{"compound": "ordered W0.5Mo0.5Ge2", "space_group": "Cmme, no. 67", "method": "PBE", "density of states within about 0.4 eV of the Fermi level [states/eV per atom]": 0.246}
{"compound": "Pt1 S2 Se2 Zr1", "space_group": "P3m1, no. 156", "method": "r2SCAN+rVV10", "density of states within about 0.4 eV of the Fermi level [states/eV per atom]": 0.077}
{"compound": "C2 Si1 V1", "space_group": "P6_3mc, no. 186", "system": "Vac_C^× center (next to 3 Si and 1 V), 32-atom supercell", "method": "PBE", "density of states within about 0.4 eV of the Fermi level [states/eV per atom]": 0.550}
{"compound": "RuO2", "space_group": "P42/mnm", "system": "neutral H interstitial, 24-atom cell", "method": "PBE", "density of states within about 0.4 eV of the Fermi level [states/eV per atom]": 0.591}
{"compound": "As2 Ba1 O1 Ti2", "space_group": "P4/mmm, no. 123", "method": "MS2", "density of states within about 0.4 eV of the Fermi level [states/eV per atom]": 0.516}
{"compound": "Cu2 Y1", "space_group": "Imma, no. 74", "system": "V_Cu^× center, 24-atom supercell", "method": "r2SCAN", "density of states within about 0.4 eV of the Fermi level [states/eV per atom]": 0.604}
{"compound": "Pd1 Pt1 Sn8", "space_group": "C222, no. 21", "method": "PBE", "density of states within about 0.4 eV of the Fermi level [states/eV per atom]": 0.399, "energy of mixing from PtSn4 and PdSn4 in the Ccce structure [meV/atom]": 1.107}
{"compound": "ordered W0.25Mo0.75N", "space_group": "P-6m2, no. 187", "system": "O_N center (next to 3 Mo and 3 W), 6.25% O substitution", "method": "PBEsol", "density of states within about 0.4 eV of the Fermi level [states/eV per atom]": 0.425}
{"compound": "CaTi2S4", "space_group": "P2/m", "method": "LDA", "density of states within about 0.4 eV of the Fermi level [states/eV per atom]": 0.553}
{"compound": "Hf1 O4 W1", "space_group": "Pc, no. 7", "method": "r2SCAN", "density of states within about 0.4 eV of the Fermi level [states/eV per atom]": 0.331}
{"compound": "Mo1 S4 Ta1", "space_group": "Pmmn, no. 59", "method": "r2SCAN+D3(BJ)", "density of states within about 0.4 eV of the Fermi level [states/eV per atom]": 0.384}
{"compound": "ordered Hf0.75Ti0.25N", "space_group": "Pm-3m, no. 221", "system": "O_N center (next to 4 Hf and 2 Ti), 1/16 substitution", "method": "PBE", "density of states within about 0.4 eV of the Fermi level [states/eV per atom]": 0.367}